{"compound": "Si(100)-(2×1) with one Cl on each dimer atom and adsorbed MoO2Cl2", "system": "intact molecule, surface coverage 0.85 nm^-2", "method": "rev-vdW-DF2//r2SCAN+rVV10", "remark": "not checked against measurements; at best metastable, as a reacted form is lower in r2SCAN+rVV10", "adsorption energy, defined as E(adsorbate/surface) − E(surface) − E(free adsorbate) [eV]": -0.26}